formula	case	theory	remark	⁶⁹Ga quadrupole coupling constant [MHz]
wurtzite GaN	Pb_{Ga} defect, charge 0, spin 1/2, about C3v symmetry, nucleus: Ga with 4 N at 1.92 to 1.96 Å, 3.96 Å from the atom with the most spin, mean of 6 alike	r²SCAN on HSE06 geometries	the sign means little, as η is near 1	-5.77